Task: estimate the r2SCAN shifted to the HSE06 gap result for Rb2SnW3O12 (space group C2).
Answer: refractive index at 589 nm for light polarized along b 2.00, refractive index n for 589 nm light polarised at 52° to the c axis 2.05 and principal refractive index at 589 nm (18° from a) 2.07

Task: estimate the r2SCAN+rVV10 result for Cl6 In1 Na1 Np1 (space group P3̄1c).
Answer: me* (DOS) 16 m₀, effective density of states for electrons at T = 300 K 1.6e+21 per cm³, E(next same-spin CB) − E(lowest CB) 0.00 eV, separation between Ec↑ and Ec↓ 0.53 eV, mh* 1.4 m₀ and mh* (DOS) 0.82 m₀

Q: What does r2SCAN meta-GGA give for CuZnSe2 (space group P3m1)?
A: The number of 3d electrons per copper atom in filled states is 9.6, the occupied Cu 3d band center relative to the Fermi level is -2.28 eV, the number of 3d electrons per zinc atom in filled states is 10, the occupied Zn 3d band center relative to the Fermi level is -6.52 eV, the number of 4p electrons per selenium atom in filled states is 5.0 and the occupied Se 4p band center relative to the Fermi level is -2.74 eV.

Q: What does r2SCAN meta-GGA give for Fe2Pd4Pt3 (space group C2/m)?
A: The density of electronic states at εF is 0.79 per eV per atom.

Task: estimate the r2SCAN+rVV10 result for Bi1 In1 La2 (space group Cmcm).
Answer: absorption cross section per particle volume (C_abs/V) for a small sphere immersed in water, 400 to 700 nm 15 μm²/μm³ and absorption cross section per particle volume (C_abs/V) for a small sphere immersed in water, 700 to 1350 nm 5.0 μm²/μm³

Q: What does r2SCAN meta-GGA give for MnPd6Au2 (space group P-1)?
A: The mean net atomic charge of Mn from Bader analysis is 1.02 e, the mean net atomic charge of Pd from Bader analysis is -0.10 e and the mean net atomic charge of Au from Bader analysis is -0.22 e.

Task: estimate the r2SCAN meta-GGA result for Bi1 Cd1 Na1 O4 (space group Imma).
Answer: avg. Bader vol. (Na) 9.6 Å3, avg. Bader vol. (Bi) 13.2 Å3, avg. Bader vol. (Cd) 15.4 Å3 and avg. Bader vol. (O) 16.7 Å3

Q: What does r2SCAN meta-GGA give for Ag1 Ga1 In2 Sn1 (space group P4/nmm)?
A: The cell volume per atom is 23 A^3/atom.

Task: estimate the r2SCAN meta-GGA result for Fe1 Mn1 Zn1 (space group I4mm).
Answer: Mn 3d partial density of states at the Fermi level per eV per Mn atom 0.25, Fe 3d partial density of states at the Fermi level per eV per Fe atom 0.61 and Zn 3d partial density of states at the Fermi level per eV per Zn atom 0.010

Task: estimate the r2SCAN meta-GGA result for Ga1 La2 Pt6 (space group C2/m).
Answer: heat of formation -1.0 eV/atom

Task: estimate the r2SCAN meta-GGA result for In2 K1 O2 Rb1 (space group Cm).
Answer: first-neighbor distance r(In–O) 2.21 Å, first-neighbor distance r(K–O) 2.76 Å and first-neighbor distance r(Rb–O) 2.86 Å

Task: estimate the r2SCAN+U result for Ce1 Cs1 F4 (space group Pnma).
Answer: cell volume per atom 18 A^3/atom

Task: estimate the r2SCAN meta-GGA result for La2 O6 Pd1 Rh1 (space group C2/m).
Answer: energy separation to the next valence band of the same spin 0.02 eV

Task: estimate the r2SCAN meta-GGA result for Al1 Ru5 Sc6 (space group Immm).
Answer: worst-axis ρ0λ 20.7 ×10⁻¹⁶ Ω m²

Task: estimate the r2SCAN+U result for KCaCeBr6 (space group P-31c).
Answer: heat of formation -2.2 eV/atom

Q: What does r2SCAN meta-GGA give for Cu1 Ir2 (space group P3̄m1)?
A: The Ir 5d partial density of states at the Fermi level per eV per Ir atom is 0.83 and the Cu 3d partial density of states at the Fermi level per eV per Cu atom is 0.22.

Task: estimate the r2SCAN meta-GGA result for Ga3 Mn4 Ti2 (space group C2/m).
Answer: first-neighbor distance r(Mn–Ga) 2.65 Å and first-neighbor distance r(Ti–Mn) 2.70 Å

Task: estimate the r2SCAN+rVV10 result for Ce1 Nd1 Rb2 Se4 (space group P2/m).
Answer: mean net atomic charge of Rb from Bader analysis 0.79 e, mean net atomic charge of Ce from Bader analysis 1.82 e, mean net atomic charge of Nd from Bader analysis 1.89 e and mean net atomic charge of Se from Bader analysis -1.32 e

Task: estimate the r2SCAN+rVV10 result for As1 Cs1 Te3 Zn1 (space group P2₁/m).
Answer: Zn quadrupolar coupling constant CQ (absolute value) 2.77 MHz, Zn NQR frequency ν_NQR (highest line) 0.801 MHz, zz component of the As electric-field-gradient tensor in its principal axis system -5.98 ×10²¹ V/m², EFG asymmetry parameter η at the As site 0.25, As quadrupolar coupling constant CQ (absolute value) 45.0 MHz and As NQR frequency ν_NQR (highest line) 22.7 MHz

Task: estimate the r2SCAN+SOC result for Hg1 I4 In2 Pb1 (space group C2/m).
Answer: valence-band spin-splitting energy 0.00 meV, spin-splitting parameter α of the valence band 0.00 eV Å, conduction-band spin splitting Δc 0.00 meV and spin-splitting coefficient αCB 0.00 eV Å

Task: estimate the r2SCAN+rVV10 result for niobium ditelluride (space group R3m) (remark: metallic, and in good metals electrons carry most of the heat).
Answer: Pugh's ratio B/G 1.49, compressional wave velocity 3.06 km/s, shear wave velocity 1.82 km/s, average acoustic velocity 2.02 km/s, θ_Debye 199 K and minimum phonon thermal conductivity 0.41 W/mK

Q: What does r2SCAN meta-GGA give for Ga6 Ti3 V2 (space group Pmmn)?
A: The density of electronic states at εF is 0.61 per eV per atom.

Q: What does r2SCAN meta-GGA give for Al4 Ca2 Ga1 Pd3 (space group P4̄m2)?
A: The shear modulus G is 22.7 GPa, the elastic modulus is 62.7 GPa, the Poisson ratio is 0.38, the crystal density is 5.03 g/cc, the bulk modulus is 85.4 GPa and the universal anisotropy is 0.25.

Task: estimate the r2SCAN+U result for Bi2NiHfO6 (space group P21/c).
Answer: bulk modulus B 159 GPa

Q: What does r2SCAN meta-GGA give for Cu1 Fe3 Pd12 (space group P4/mmm)?
A: The avg. Bader vol. (Fe) is 10.7 Å3, the avg. Bader vol. (Pd) is 15.5 Å3 and the avg. Bader vol. (Cu) is 11.5 Å3.

Q: What does HSE06 hybrid DFT give for Br1 I1 K1 Li1 (space group P3m1)?
A: The calculated energy gap is 5.4 eV.

Task: estimate the r2SCAN+rVV10 result for Cs5Am2S4ICl8 (space group Immm).
Answer: me* (DOS) 11 m₀, effective density of states for electrons at T = 300 K 8.7e+20 per cm³, E(next same-spin CB) − E(lowest CB) 0.04 eV, mh* 27 m₀, mh* (DOS) 15 m₀ and Nv at 300 K 1.4e+21 per cm³

Task: estimate the r2SCAN meta-GGA result for Mg3 Ru1 Y1 (space group P2₁/m).
Answer: L* 81, a* value 1, CIE b* 1 and C*ab 1

Task: estimate the r2SCAN+rVV10 result for Bi2 Dy1 S6 Tl3 (space group C2/m) (remark: 4f levels left out).
Answer: convex hull distance ΔE_hull 0.0 meV atom⁻¹, crystal density 7.26 g/cc and SOC-corrected formation energy -0.836 eV/atom

Task: estimate the r2SCAN+rVV10 result for Au1 I1 O1 Rb4 (space group Cmcm).
Answer: heat of formation -1.0 eV/atom

Task: estimate the HSE06 hybrid DFT result for F6 K2 Mn1 Sn1 (space group R3̄).
Answer: maximum absolute local magnetic moment on Mn (atomic-sphere integration) 4.27 Bohr magnetons

Task: estimate the r2SCAN meta-GGA result for Al4 Ge1 Ru5 (space group P4/mmm).
Answer: worst-axis ρ0λ 9.73 ×10⁻¹⁶ Ω m²